Simulation summary

[r2SCAN+rVV10] Zn3Ag (P-6m2), on the lattice of Au3Ag: theoretical band gap Eg = 0.00 eV; vs experiment: unstrained Ag0.25Zn0.75 (alloy, P63/mmc): band gap 0 eV (a metal, no gap)
[HSE06] CrB-type NbB (Cmcm), +1.5% shear strain between [001] and [010] (remark: without LO-TO splitting): maximum zone-center phonon frequency (no LO-TO splitting) = 616 1/cm
[HSEsol] MgIn2HfO6 (R3), -3% uniaxial strain along [11-20]: theoretical direct gap Eg,dir = 4.152 eV
[PBEsol] Rb3Ag3Sb2 (#166): elastic constant C33 = 37.02 GPa, elastic constant C44 = 10.42 GPa, largest normal-mode wavenumber at the simulation cell's Brillouin-zone center = 202.6 1/cm, VRH Poisson's ratio = 0.303, longitudinal sound velocity vl (polycrystalline) = 2.465 km/s, transverse sound velocity vt of the polycrystalline aggregate = 1.309 km/s
[r2SCAN] CaYAu2Ga4 (Amm2): electronic DOS in a window of about ±0.2 eV centered on the Fermi energy = 0.221 states/eV per atom
[r2SCAN] MgNb2B6 (#191): bulk elastic modulus = 252 GPa
[PET-OMAD-S (machine-learned potential)] SnSi7 (Amm2): Hill shear modulus = 41.40 GPa, Young's modulus E in the Hill approximation = 105.7 GPa, VRH Poisson's ratio = 0.277, Vickers hardness HV from an empirical formula = 6.252 GPa, longitudinal sound velocity vl (polycrystalline) = 6.649 km/s, transverse sound velocity vt of the polycrystalline aggregate = 3.696 km/s
[r2SCAN-L] ScZn2Al3 (#191): theoretical band gap Eg = 0.00 eV
[PET-MAD-S 1.6 (machine-learned potential)] CdZn2S2Se (C222), +0.5% biaxial strain in the (001) plane: cell volume per atom = 20.3 Å³ per atom
[PBEsol] Cu2CdSiTe3Se (#8) (remark: doubtful: the gap is so narrow that the bands may be inverted): effective mass of electrons = 0.05 mₑ
[PBEsol] Na4TlI5 (#71): enthalpy of formation = -1.28 eV atom⁻¹
[LDA] ordered CsMgAuSe1.5S0.5 (#8) (remark: doubtful: it includes the strain energy of another functional's geometry): enthalpy of formation = -0.99 eV atom⁻¹
[PBEsol] ScBiO3 (#9), -1.5% biaxial strain in the (100) plane: theoretical band gap Eg = 2.54 eV
[PBEsol+SOC] CePt5 (#191): electronic DOS in a window of about ±0.2 eV centered on the Fermi energy = 1.654 states/eV per atom, largest single-site spin moment (m_max) = 0.230 Bohr magnetons, maximum magnitude of the site-projected orbital moment = 0.166 Bohr magnetons
[r2SCAN] In6BAs7 (R3m) (remark: without LO-TO splitting): maximum zone-center phonon frequency (no LO-TO splitting) = 616 1/cm
[SevenNet-l3i5 (machine-learned potential)] BaAg2Ga2 (#139) (remark: doubtful: it relaxed to a cell whose proportions differ from the given one's by over 8%): cell volume per atom = 24.1 Å³ per atom
[r2SCAN+D3(BJ)] HfPt2Se6 (#148): cell volume per atom = 23.2 Å³ per atom
[PET-OMat-S+D3(BJ) (machine-learned potential)] ScIn2N3 (#164): enthalpy of formation = -0.61 eV atom⁻¹
[B3LYP] LiCd2GaS4 (#121), on the lattice of LiZn2GaS4: theoretical band gap Eg = 3.82 eV
[HISS] AlSiO3 (P-31m): elastic constant C33 = 278.2 GPa, elastic constant C44 = 68.39 GPa, VRH Poisson's ratio = 0.257, longitudinal sound velocity vl (polycrystalline) = 9.863 km/s, transverse sound velocity vt of the polycrystalline aggregate = 5.641 km/s, Debye temperature ΘD from the average sound velocity = 849.2 K
[PBEsol] MgSnO3 (#62): enthalpy of formation = -2.10 eV atom⁻¹
[HSE06] Nb4Mn (I4/m), +1% biaxial strain in the (001) plane: cell volume per atom = 16.6 Å³ per atom
[HSE06] TaTi2W3C3 (#156): electronic DOS in a window of about ±0.2 eV centered on the Fermi energy = 0.302 states/eV per atom
[PBEsol] ZnIn2Te4 (#111): lowest q = 0 optical phonon frequency ν_opt (minus sign if imaginary) = 41.72 1/cm
[r2SCAN] VGaO3 (#148): largest single-site spin moment (m_max) = 1.629 Bohr magnetons
[PBEsol] ordered Hg0.5Zn0.5Se0.5S0.5 (#9) (remark: doubtful: the gap is so narrow that the bands may be inverted): orientationally averaged effective hole mass (harmonic average) = 0.076 mₑ
[optB88-vdW] AgGa3As2Te2 (#115): lowest q = 0 optical phonon frequency ν_opt (minus sign if imaginary) = -80.79 1/cm
[r2SCAN+rVV10] SnSe (#156), -2.4% biaxial strain in the (0001) plane: lowest q = 0 optical phonon frequency ν_opt (minus sign if imaginary) = 151.2 1/cm
[PET-OMAD-S (machine-learned potential)] Ag2LiSbTe4 (#121): Hill shear modulus = 13.02 GPa, Young's modulus E in the Hill approximation = 34.83 GPa, elastic constant C11 = 45.71 GPa, elastic constant C12 = 28.38 GPa, elastic constant C13 = 30.78 GPa, elastic constant C33 = 50.27 GPa
[PBEsol] TaMo2Pt (#40): cell volume per atom = 15.8 Å³ per atom
[PBEsol] CdPb3SSeTe2 (#8): orientationally averaged effective hole mass (harmonic average) = 0.105 mₑ, Hill shear modulus = 19.25 GPa, Young's modulus E in the Hill approximation = 48.30 GPa, VRH Poisson's ratio = 0.254, longitudinal sound velocity vl (polycrystalline) = 2.782 km/s
[MACE-MPA-0 (machine-learned potential)] BaZrAsPO8 (#8) (remark: doubtful: the cell and its end members may not have kept one structure): mixing energy relative to BaZrAs2O8 and BaZrP2O8 in the C2/m structure = 2.853 meV/atom